Formula; Functional; Remark; Eth (thermochemical, 0 K) [eV]
gas-phase dissociative electron attachment e⁻ + HfCl2(NEt2) → HfCl2⁻ + NEt2; r2SCAN-D4//ωB97X-D3(BJ); not checked against measurements; 2.88
the gas-phase dissociative ionization e⁻ + V(O)Me3 → V(O)Me2⁺ + CH3 + 2 e⁻; r2SCAN-D4//ωB97X-D3(BJ); not checked against measurements; 10.48